First-principles data

Calculations on Ir₂Co₅NiGe₄ [Fmm2] with HSE06 (remark: doubtful: the cell isn't fully relaxed) yield an E_form of -0.19 eV/atom. With mBEEF, we obtain for Zr4AsC2S [P-6m2] (remark: doubtful: it includes the strain energy of another functional's geometry) an E_form of -1.29 eV/atom.